Calculated properties

At the r2SCAN with a full core hole level, an O atom (neighbours Ga at 1.91 Å (which has 5 O), Zn at 1.97 Å (4 O), Zn at 2.13 Å (4 O), In at 2.15 Å (5 O)) in amorphous InGaZnO4 of low density (5.53 g/cm³) (defect-free, quenched sample 5, 1 eV broadening, energy scale calibrated to ZnO's measured peak) (remark: not checked against measurements; a learned potential made the glass) shows an O K-edge XAS cross section at the maximum of the sole peak of 1.20 Mb. According to r2SCAN on HSE06 geometries, a P–vacancy defect pair (P_Si–V_O) in hafnium orthosilicate (space group #141) (charge 0, spin 1/2, about Cs symmetry, nucleus: Hf with 7 O at 2.11 to 2.28 Å, 3.58 Å from the atom with the most spin) (remark: hardly checked against measurements for such a metal; this charge is never the stable one; the orbital term is left out, and may be large; the isotropic part lacks core polarization) has a ¹⁷⁷Hf isotropic hyperfine parameter a_iso of 73.7 MHz and a dipolar ¹⁷⁷Hf hyperfine coupling constant T (A∥ = a_iso + 2T) of 6.50 MHz. According to LAK on r2SCAN geometries, an O atom (bonded to 2 In and 2 Ga; to 1 In and 2 Ga without the defect; 2.95 Å from the defect) at an O vacancy holding one H (charge -1; as H on metal; the missing O was bonded to 3 In; nearest metals In at 1.8 Å, In at 2.3 Å, In at 2.5 Å, Zn at 2.9 Å and Ga at 3.0 Å) in amorphous mixed oxide of indium, gallium and zinc in the atomic proportions 2:3:1 (remark: such values missed their lab check; a learned potential made the glass; metals trap two of the electrons, and in HSE06 such forms are almost never as stable as charge +1) has a ¹⁷O C_Q of -3.26 MHz. According to PBEsol on HSE06 geometries, La on the Zr site in zircon (ZrSiO₄) (charge 0, spin 1/2, about C1 symmetry, nucleus: Si with 4 O at 1.61 to 1.66 Å, 2.86 Å from the atom with the most spin) (remark: the defect's images may have set the spin's place; the isotropic part lacks core polarization) has a ²⁹Si a_iso of 11.0 MHz and an axial component b of the ²⁹Si hyperfine tensor (A∥ = a + 2b) of -0.46 MHz. According to HSE06 on r2SCAN geometries, an O atom (bonded to 3 Ga; 3.99 Å from the defect) at an O vacancy holding one H (charge +1; as H on metal; the missing O was bonded to 3 Ga; nearest metals Ga at 1.7 Å, Ga at 1.9 Å, Ga at 2.3 Å, Ga at 3.0 Å and Ga at 3.7 Å) in Ga₂O₃ in the amorphous state (remark: such values missed their lab check; a learned potential made the glass) has a ¹⁷O C_Q of 4.32 MHz. At the r2SCAN ΔSCF on r2SCAN+rVV10 geometries level, a surface N atom (bonded to 5 Ti, and to C of the adsorbate; level with the adsorbate-free surface's top heavy atom) beside intact adsorbed CF2 on bare TiN(100) (coverage 0.86 per nm²) (remark: its lab check passed, but had no case like this) shows an E_B(N 1s) (E_F = 0, calibrated to one experimental line) of 397.92 eV, a XPS chemical shift of N 1s from the substrate component of 0.70 eV, an initial-state contribution to the N 1s core-level shift relative to the substrate peak of 0.22 eV and a final-state component of the N 1s CLS (referenced to the substrate line) of 0.48 eV. At the r2SCAN on HSE06 geometries level, a C–Si defect pair (C_O–Si_Al) in α-aluminum oxide (charge +1, spin 1, about C1 symmetry, nucleus: Al with 5 O at 1.84 to 1.98 Å and 1 C at 2.00 Å, 2.0 Å from the atom with the most spin) shows an aluminum-27 nuclear quadrupole coupling eQV_zz/h of -5.09 MHz and a Voronoi atomic spin population ρ of 0.042 electrons. At the DFT-HSE06 level, a Ca–Ti defect pair (Ca_Al–Ti_Al) in 2H-aluminum nitride (charge -1, spin 1/2, about Cs symmetry, nucleus: Al with 4 N at 1.86 to 1.90 Å, 3.15 Å from the atom with the most spin, mean of 2 alike) (remark: the isotropic part lacks core polarization) shows an a_iso(²⁷Al) of 13.7 MHz and a ²⁷Al anisotropic hyperfine constant b (A∥ = a + 2b) of 1.02 MHz. According to harmonic transition-state theory on r2SCAN+rVV10//rev-vdW-DF2, the reaction Ni(PF3)* → Ni* + PF3* on Ni-terminated δ-Ni2Si(100) (axes b < a < c) precovered with 8.6 SiCl per nm² (lateral cell area: 1.05 nm²) (remark: the same calculation in rev-vdW-DF2 missed its lab check on clean surfaces' barriers; the layer rearranges into a higher form than its reference, and a lower one may exist; the layer has a lower arrangement that the search missed) has a 200 °C forward rate constant, log10(k/s⁻¹) of 8.5, a 300 °C forward rate constant, log10(k/s⁻¹) of 9.4 and a 400 °C forward rate constant, log10(k/s⁻¹) of 10.1. According to r2SCAN+rVV10//rev-vdW-DF2, atomic N adsorbed on Ru(0001) precovered with 2.0 CH2CHCHCH2 per nm² (1.02 nm² cell) (remark: the same calculation in rev-vdW-DF2 missed its lab check on clean surfaces) has a formation energy with NH₃(g) and H₂(g) as reference states of -0.32 eV and an adsorption energy difference from the bare surface (positive if weaker) of 0.06 eV. At the PBEsol on rescaled r2SCAN geometries level, a free-standing (110) slab, 0.42 nm thick, of AlOs (space group #221) (number of atomic layers N = 2) (remark: this method missed its lab check on elements' work functions) shows a Φ of 4.74 eV. At the DFT-r2SCAN level, a F–Li defect pair (F_N–Li_Ga) in α-gallium(III) nitride (charge 0, Cs symmetry, local vibrational mode: the 4th highest of 6, in a phonon gap) (remark: its lab check passed, but had no case like this) shows a harmonic wavenumber of 424 cm-1 and a harmonic wavenumber ν̃ of the ⁶Li-labeled defect (⁶Li replacing ⁷Li) of 432 cm-1.